Computed values

β-Si3N4(0001) with 6.0 OH and 6.0 NH per nm², etch step (*N)Si(OH)3 + H2O(g) + H2O(g) → *NH + H2O(g) + Si(OH)4(g) (H2O breaking the last Si-N back bond, with a second H2O as the proton's relay; once the site has reacted with 2 H2O), 1.50 nm² cell by rev-vdW-DF2//r2SCAN+rVV10 (remark: not checked against measurements; the reference surface relaxed to a lower form; the surface is metastable, as it has a lower form) => combined adsorption energy E_ads of both molecules in the pre-reaction complex (negative if favourable) -1.14 eV, net energy change from isolated reactants to isolated products -0.03 eV, ΔE (separated reactants → adsorbed products) -1.45 eV, total desorption energy of the two gaseous products 1.42 eV
α-quartz SiO2(10-10) with 7.6 vicinal silanols per nm², etch step (*O)3Si(OH) + HF(g) + NH3(g) → (*O)2SiF(OH) + *OH + NH3(g) (HF breaking the Si-O back bond, with NH3 as the proton's relay), simulation box with 1.31 nm² in-plane area by HSE06-D3(BJ)//r2SCAN+rVV10 (remark: not checked against measurements; a proton is already shared or passed in the adsorbed state) => combined adsorption energy E_ads of both molecules in the pre-reaction complex (negative if favourable) -1.73 eV
amorphous Si2N2O with 1.7 NH2, 3.4 OH and 3.4 NH per nm², etch step (*NH)(*O)SiF2 + HF(g) + HF(g) → (*NH)SiF3 + *OH + HF(g) (HF breaking the Si-O back bond, with a second HF as the proton's relay; once the site has reacted with 1 HF), at the Si that starts bonded to F at 1.58, F at 1.60, O at 1.62 and N at 1.68 Å, whose 1.62 Å bond breaks, 1.18 nm² cell by rev-vdW-DF2//r2SCAN+rVV10 (remark: not checked against measurements; a proton is already shared or passed in the adsorbed state; one patch of a glass that a learned potential made; one site of one small amorphous model; the surface is metastable, as it has a lower form) => combined adsorption energy E_ads of both molecules in the pre-reaction complex (negative if favourable) -1.67 eV